Q: What does DFT-r2SCAN give for an O atom (bonded to 1 In and 2 Ga; 3.91 Å from the defect) at an O vacancy holding two H (charge +2; as one H on metal and a hydroxyl; the missing O was bonded to 1 Ga and 3 Zn; nearest metals Zn at 1.8 Å, Zn at 1.9 Å, Zn at 2.1 Å, Ga at 2.4 Å and In at 3.4 Å) in amorphous indium gallium zinc oxide with an atomic ratio of In:Ga:Zn = 1:2:1 (remark: such values missed their lab check; a learned potential made the glass)?
A: The C_Q(¹⁷O) is 4.47 MHz and the electric field gradient asymmetry parameter is 0.49.

Q: What does scalar-relativistic Hartree-Fock give for an isolated pair of neutral Ne atoms (lowest electronic state found, head-on collision, by centre-of-mass energy) (remark: the same calculation in r2SCAN missed its lab check on noble gases' repulsion below 80 eV)?
A: The distance of closest approach at 1000 eV is 0.3079 angstrom and the distance of closest approach at 3000 eV is 0.1764 angstrom.

Q: What does rev-vdW-DF2//r2SCAN+rVV10 give for the etch step *CoI + *I → CoI2(g) (the Co is an adatom, and takes I from the terrace) on I-covered Co(0001) (4.8 I atoms per nm² on the terrace) (0.84 nm² cell) (remark: not checked against measurements; another form of the site takes a further ligand with no barrier; other bonds change too; the open-shell product is less sure)?
A: The energy of reaction with the products at infinite separation is 2.89 eV.

Task: estimate the DFT-r2SCAN result for the F_i defect in wurtzite gallium nitride (charge -1).
Answer: d(F–Ga) for the 4th–6th nearest Ga atoms 2.56 angstrom and radial spring constant between fluorine and the 4th to 6th closest gallium atoms -0.3 eV/Å²